First-principles data

- Tb (P63/mmc), (0001) surface: r2SCAN+rVV10 work function Φ 3.4 eV; vs expt.: Tb (hcp, P63/mmc): work function = 3.09 eV (photoelectric)
- NiAs-type ScTe, wavelength: 633, thickness: 10: r2SCAN, from the optical spectrum conduction-electron plasma energy 3.13 eV
- monoclinic Bi2 O11 Te4 (C2/c, no. 15): r2SCANh static dielectric constant κ 31
- Li4Ca3P4 (Immm): r²SCAN crystallographic density D$_{x}$ 2.31 g/cm^3, energy relative to competing phases -1 meV/atom, cohesive energy per atom 3.47 eV per atom